Computed values

PBE+D3(BJ) gives a sheet of TiSSe (P63mc) (1 layer) (remark: doubtful) a workfunction of 5.47 eV.